DFT results

PtNi2Co3 (P4/mmm) / r²SCAN (remark: without LO-TO splitting) / maximum zone-center phonon frequency (no LO-TO splitting): 262 cm^-1
V5Al (Cmmm) / HSE06 / electronic density of states near the Fermi level (within about 0.2 eV): 0.571 states/eV per atom / shear modulus (VRH average): 75.09 GPa / Young's modulus E in the Hill approximation: 198.6 GPa / Poisson's ratio (Voigt–Reuss–Hill average): 0.322 / longitudinal sound velocity v_l (polycrystalline): 7.021 km/s / isotropic aggregate V_S: 3.595 km/s
Mn4GaAl (Cmmm) / r²SCAN (remark: without LO-TO splitting) / maximum zone-center phonon frequency (no LO-TO splitting): 370 cm^-1
RbGaH4 (F-43m) / r²SCAN / min. optical phonon freq. at Γ (imag. as negative): 37.52 cm^-1 / orientationally averaged electronic relative permittivity ε_r,∞: 2.517 / isotropically averaged refractive index n(λ → ∞): 1.586 / linear birefringence (e-ray index minus o-ray index): 0.000
B2 RhAl (Pm-3m) / WC / electronic density of states near the Fermi level (within about 0.2 eV): 0.300 states/eV per atom / mean Fermi velocity ⟨v_F⟩: 5.340 10⁵ m/s / isotropically averaged Drude plasma energy: 4.924 eV / direction-averaged resistivity scaling figure of merit (ρ_0λ): 16.93 10⁻¹⁶ Ω m²
BeAg2GeS4 (I-4) / PBEsol / average volume per atom: 19.2 Å³/atom
CuPt (P4/mmm) / MACE-MPA-0 (machine-learned potential) / average volume per atom: 13.8 Å³/atom
yttrium dialuminide (P63/mmc) / r²SCAN / average volume per atom: 20.2 Å³/atom
VWRhPt (Pmmm) / HSE12s (remark: without LO-TO splitting) / maximum zone-center phonon frequency (no LO-TO splitting): 249 cm^-1
VMnGa2 (F-43m) / SG4 (remark: without LO-TO splitting) / maximum zone-center phonon frequency (no LO-TO splitting): 266 cm^-1
RuNiCuGa (F-43m) / HISS / elastic constant C44: 127.3 GPa / Poisson's ratio (Voigt–Reuss–Hill average): 0.325
ordered CaS0.5Se0.5 (P4/mmm) / optB88-vdW / average volume per atom: 24.7 Å³/atom
Sc2Te (I4/mmm) / PET-OMAD-S (machine-learned potential) (remark: without LO-TO splitting) / maximum zone-center phonon frequency (no LO-TO splitting): 282 cm^-1
GeSc2Te4 (R-3m) / r2SCAN+rVV10 / ρ: 5.487 g/cm³ / average nearest-neighbour interatomic distance: 2.888 Å / unit-cell edge length a: 4.151 Å / c-axis length: 40.94 Å / mean distance d_avg of the 6 nearest atoms from the Sc site: 2.950 Å
ZrFeRhGa (F-43m), at 3 GPa / HSE06 (remark: without LO-TO splitting) / maximum zone-center phonon frequency (no LO-TO splitting): 258 cm^-1
Mo4C3 (Cmmm) / r²SCAN / formation energy: -0.06 eV/atom